{"formula": "Al(CH3)3* dissociation to Al(CH3)2* + CH3* on the Al termination of θ-CuAl2(001) at a precoverage of 6.8 I atoms nm⁻²", "case": "in-plane cell area 1.46 nm²", "xc": "optB88-vdW//rev-vdW-DF2", "remark": "the same calculation in rev-vdW-DF2 missed its lab check on clean surfaces' barriers; the surface itself rearranges; the layer rearranges into a higher form than its reference, and a lower one may exist; only an estimate, as no saddle converged", "activation barrier relative to the adsorbed reactant [eV]": 0.72, "reverse activation energy relative to the separately adsorbed products [eV]": 0.81}
{"formula": "surface reaction SiBr2Cl(a) → SiBr2(a) + Cl(a) on the Si termination of HfSi(210) (unit cell axes b < c < a)", "xc": "optB88-vdW//rev-vdW-DF2", "remark": "the same calculation in rev-vdW-DF2 missed its lab check", "activation barrier relative to the adsorbed reactant [eV]": 0.14}
{"formula": "Mo(NH3)P(PF3)4* dissociation to Mo(NH3)P(PF3)3* + PF3* on β-Mo2N(001) (Mo/N termination)", "xc": "RPBE//rev-vdW-DF2", "activation barrier relative to the adsorbed reactant [eV]": 0.77}
{"formula": "surface reaction Ta(CH3O)4(NH3)* → Ta(CH3O)4* + NH3* on the N termination of ε-phase TaN(10-11)", "xc": "r2SCAN+rVV10//rev-vdW-DF2", "remark": "the same calculation in rev-vdW-DF2 missed its lab check", "activation barrier relative to the adsorbed reactant [eV]": 0.69}
{"formula": "the reaction ScCp3* → Sc(cyclo[CCHCHCHCH])Cp2* + H* on Al/Sc-terminated Al3Sc(111) precovered with 2.5 CH3CH(CH2)CH3 per nm²", "case": "2.03 nm² cell", "xc": "rev-vdW-DF2", "remark": "this method missed its lab check on clean surfaces' barriers", "activation barrier relative to the adsorbed reactant [eV]": 0.49, "change in transition-state energy from the clean surface, with both energies relative to the gas [eV]": -0.60}
{"formula": "O2* dissociation to 2 O* on acac/Rh(211) at 1.7 acac/nm²", "case": "1.78 nm² cell, acac: acetylacetonate", "xc": "optB88-vdW//rev-vdW-DF2", "remark": "the same calculation in rev-vdW-DF2 missed its lab check on clean surfaces' barriers; an adsorbed state may be short-lived", "activation barrier relative to the adsorbed reactant [eV]": 0.16}
{"formula": "the reaction cyclo[CCCH2CH2CCHCH2CH2]* → cyclo[CCCH2CH2CCCH2CH2]* + H* on Ir(100)", "xc": "optB88-vdW//rev-vdW-DF2", "remark": "the same calculation in rev-vdW-DF2 missed its lab check", "activation barrier relative to the adsorbed reactant [eV]": 0.18}
{"formula": "SiI2CH3* → CH3* + SiI2* on Si-terminated Mo5Si3(110)", "xc": "rev-vdW-DF2", "remark": "this method missed its lab check", "activation barrier relative to the adsorbed reactant [eV]": 1.23}
{"formula": "H-elimination step cyclo[CH(SiH)CHCHCHCH]* → cyclo[CH(Si)CHCHCHCH]* + H* on a Ti5Si3(0001) slab with Si/Ti termination", "xc": "RPBE//rev-vdW-DF2", "remark": "the program warned about an electronic state; the barrier may be too low, as DFT didn't follow the whole path; the barrier may be far too high, as the path may not begin at the reactant's lowest pose", "activation barrier relative to the adsorbed reactant [eV]": 0.60}
{"formula": "reaction Ru(acac)2(CO)2* → Ru(acac)2(CO)* + CO* on Al-terminated RuAl(100) precovered with 1.9 CH3CH(CH2)CH3 per nm²", "case": "1.61 nm² cell, acac: acetylacetonate", "xc": "rev-vdW-DF2", "remark": "this method missed its lab check on clean surfaces' barriers", "activation barrier relative to the adsorbed reactant [eV]": 0.91, "apparent activation barrier, referenced to the gas-phase reactant [eV]": -3.48}
{"formula": "SiBr3N(CH3)2* dissociating to N(CH3)2* + SiBr3* on Mo/Si-terminated tetragonal MoSi2 (110)", "xc": "r2SCAN+rVV10//rev-vdW-DF2", "remark": "the same calculation in rev-vdW-DF2 missed its lab check; an adsorbate has partly split; only an estimate, as no saddle converged", "activation barrier relative to the adsorbed reactant [eV]": 1.18}
{"formula": "reaction AlH(iPr-amd)* → AlH* + iPr-amd* on Al-terminated NiAl(100)", "case": "iPr-amd: N,N'-diisopropylacetamidinate", "xc": "optB88-vdW//rev-vdW-DF2", "remark": "the same calculation in rev-vdW-DF2 missed its lab check; the barrier may be too low, as DFT didn't follow the whole path", "activation barrier relative to the adsorbed reactant [eV]": 0.89}
{"formula": "the reaction Si2H6* → 2 SiH3* on Ru(0001) precovered with 5.9 Cl per nm²", "case": "1.02 nm² cell", "xc": "optB88-vdW//rev-vdW-DF2", "remark": "the same calculation in rev-vdW-DF2 missed its lab check on clean surfaces' barriers; an adsorbate has partly split; it may split as it lands; the barrier may be too low, as DFT didn't follow the whole path", "activation barrier relative to the adsorbed reactant [eV]": 0.43}
{"formula": "reaction AlH3(N(CH3)3)* → AlH2(N(CH3)3)* + H* on Al-terminated γ-TiAl(110) precovered with 3.7 N(CH3)2 per nm²", "case": "in-plane cell area 1.37 nm²", "xc": "r2SCAN+rVV10//rev-vdW-DF2", "remark": "the same calculation in rev-vdW-DF2 missed its lab check on clean surfaces' barriers; the layer rearranges into a higher form than its reference, and a lower one may exist; an adsorbed state may be short-lived; the slab's lower magnetic state isn't used", "activation barrier relative to the adsorbed reactant [eV]": 0.05}
{"formula": "the reaction (CH3)3CNH2* → (CH3)3CNH* + H* on Mo(110) precovered with 1.1 PhMe per nm²", "case": "1.75 nm² cell", "xc": "r2SCAN+rVV10//rev-vdW-DF2", "remark": "the same calculation in rev-vdW-DF2 missed its lab check on clean surfaces' barriers", "activation barrier relative to the adsorbed reactant [eV]": 0.61}
{"formula": "reaction Zr(CH3)* → Zr* + CH3* on Al-terminated D023-ZrAl3(110)", "xc": "rev-vdW-DF2", "remark": "this method missed its lab check; the saddle has no imaginary mode on a rigid slab", "activation barrier relative to the adsorbed reactant [eV]": 0.88}
{"formula": "surface step SiH3CH3* → CH3* + SiH3* on Si-terminated tetragonal WSi2(112) with a preadsorbed O coverage of 12.9 nm⁻²", "case": "in-plane cell area 1.24 nm²", "xc": "r2SCAN+rVV10//rev-vdW-DF2", "remark": "the same calculation in rev-vdW-DF2 missed its lab check on clean surfaces' barriers; the surface itself rearranges; the layer rearranges into a higher form than its reference, and a lower one may exist; may include a further rebuilding of the surface", "activation barrier relative to the adsorbed reactant [eV]": 3.42, "reverse activation energy relative to the separately adsorbed products [eV]": 3.31, "apparent activation barrier, referenced to the gas-phase reactant [eV]": 2.79}
{"formula": "reaction Hf(NH3)Cp2* → Hf(NH3)(Cp)* + (Cp)* on Hf/N-terminated HfN(100)", "xc": "rev-vdW-DF2", "remark": "this method missed its lab check; the barrier may be far too high, as the path may not begin at the reactant's lowest pose", "activation barrier relative to the adsorbed reactant [eV]": 0.59}
{"formula": "the reaction SiCl4* → SiCl3* + Cl* on Si-terminated C54-TiSi2(111) precovered with 5.9 I per nm²", "case": "1.36 nm² cell", "xc": "rev-vdW-DF2", "remark": "this method missed its lab check on clean surfaces' barriers; the layer has a lower arrangement that the search missed; the barrier may be too high, as the path starts above the reactants' lowest state; the layer rearranges into a higher form than its reference, and a lower one may exist; DFT didn't follow the whole path", "activation barrier relative to the adsorbed reactant [eV]": 1.84, "apparent activation barrier, referenced to the gas-phase reactant [eV]": 1.44, "change in transition-state energy from the clean surface, with both energies relative to the gas [eV]": 1.22}
{"formula": "reaction HCl* → Cl* + H* on Si-terminated IrSi(011) (axes b < a < c) precovered with 5.1 OH per nm²", "case": "in-plane cell area 1.57 nm²", "xc": "RPBE//rev-vdW-DF2", "activation barrier relative to the adsorbed reactant [eV]": 0.34, "reverse activation energy relative to the separately adsorbed products [eV]": 0.67, "change in transition-state energy from the clean surface, with both energies relative to the gas [eV]": 0.09}
{"formula": "elementary step TaBr5* → TaBr4* + Br* on TaSi2(10-12) (Si termination) with N(CH3)2 pre-adsorbed at 3.9 per nm²", "case": "in-plane cell area 1.53 nm²", "xc": "optB88-vdW//rev-vdW-DF2", "remark": "the same calculation in rev-vdW-DF2 missed its lab check on clean surfaces' barriers; it may split as it lands; the surface itself rearranges", "activation barrier relative to the adsorbed reactant [eV]": 0.66}
{"formula": "reaction Ru(acac)2(CO)2* → Ru(acac)2(CO)* + CO* on Ru/Si-terminated CsCl-type RuSi(110)", "case": "acac: acetylacetonate", "xc": "rev-vdW-DF2", "remark": "this method missed its lab check", "activation barrier relative to the adsorbed reactant [eV]": 0.41}
{"formula": "the reaction Al(Cp)* → Al* + (Cp)* on Al-terminated Ni2Al3(10-11)", "xc": "rev-vdW-DF2", "remark": "this method missed its lab check", "activation barrier relative to the adsorbed reactant [eV]": 0.24, "apparent activation barrier, referenced to the gas-phase reactant [eV]": -1.45}
{"formula": "reaction Al(N(CH3)2)2I* → Al(N(CH3)2)2* + I* on Al/Cu-terminated η2-CuAl(001) (axes b < c < a)", "xc": "r2SCAN+rVV10//rev-vdW-DF2", "remark": "the same calculation in rev-vdW-DF2 missed its lab check", "activation barrier relative to the adsorbed reactant [eV]": 0.65, "apparent activation barrier, referenced to the gas-phase reactant [eV]": -2.76}
{"formula": "dissociation of adsorbed CH3CH(CH2)OH into adsorbed CH3C(CH2)OH and H on Pt(111)", "xc": "RPBE//rev-vdW-DF2", "activation barrier relative to the adsorbed reactant [eV]": 0.35}
{"formula": "elementary step SiH2Cl2* → SiH2Cl* + Cl* on the Ni/Si-terminated NiSi(111) surface precovered by 1.9 Me-amd nm⁻²", "case": "1.54 nm² cell, Me-amd: N,N'-dimethylacetamidinate", "xc": "r2SCAN+rVV10//rev-vdW-DF2", "remark": "the same calculation in rev-vdW-DF2 missed its lab check on clean surfaces' barriers; an adsorbed state may be short-lived; the search may have missed a lower arrangement of the layer; getting through the layer probably has a higher barrier; an earlier saddle may be higher; the top lies below the separated reactants or products", "activation barrier relative to the adsorbed reactant [eV]": -0.14}
{"formula": "decomposition of *SiHN(CH3)2 to *N(CH3)2 and *SiH over ScSi(010) terminated by both Sc and Si (lattice constants c < a < b)", "xc": "optB88-vdW//rev-vdW-DF2", "remark": "the same calculation in rev-vdW-DF2 missed its lab check", "activation barrier relative to the adsorbed reactant [eV]": 0.32}